{"compound": "LaAu4AgGa2", "space_group": "R-3m", "system": "(11-20) surface, 4.4 Å film", "method": "HSEsol", "workfunction [eV]": 4.08}
{"compound": "GdPd2Si", "space_group": "Pnma", "system": "(100) surface, 7.3 Å film", "method": "HSE06 hybrid DFT", "workfunction [eV]": 4.47}
{"compound": "Zn4Cu2Y3", "system": "thin film exposing the (001) face, ≈8-Å-thick layer with the outermost Y substituted by La, indices in the ordered crystal's lattice basis", "method": "DFT (PBEsol)", "workfunction [eV]": 3.23}
{"compound": "Mn2SrC2", "space_group": "I4/mmm", "system": "(100) face, slab thickness = 5.3 Å", "method": "DFT (PBEsol)", "workfunction [eV]": 3.51}
{"compound": "AgAuPdCa", "space_group": "I-4m2", "system": "(100) face, slab thickness = 6.3 Å", "method": "HISS", "workfunction [eV]": 3.44}
{"compound": "Fe2LaSi", "system": "thin film exposing the (11-20) face, ≈8-Å-thick layer with the outermost Fe substituted by Os, indices in the ordered crystal's lattice basis", "method": "r2SCAN meta-GGA", "remark": "doubtful", "workfunction [eV]": 3.25}
{"compound": "GaCuHf4", "space_group": "P4/mcc", "system": "(101) face, slab thickness = 4.0 Å", "method": "r2SCAN meta-GGA", "workfunction [eV]": 3.72}
{"compound": "Au8Ag3Al2", "space_group": "Cmmm", "system": "(010) surface, 22.4 Å film", "method": "DFT (PBEsol)", "workfunction [eV]": 4.34}